DFT results

Within r2SCAN, substitutional P on the Si site at the C core of the Lomer edge dislocation in CSi (space group F-43m) (Burgers vector 1/2⟨110⟩, line along ⟨110⟩, glide plane (001), core structure: 5/7 ring, one defect per 12.3 Å of line) (remark: the crystal between the cell's cores is strongly sheared) is found to have a dNN(P) at the dislocation core, q = +1 of 1.75 Å, a Löwdin atomic charge of P at the dislocation core (defect charge state +1) of 1.40 e, a distance from the dislocation core center to the most stable site, q = +1 of 3.7 Å and a percentage excess in Voronoi volume, in the pristine core, at its preferred site in charge state +1 of -10.2 %.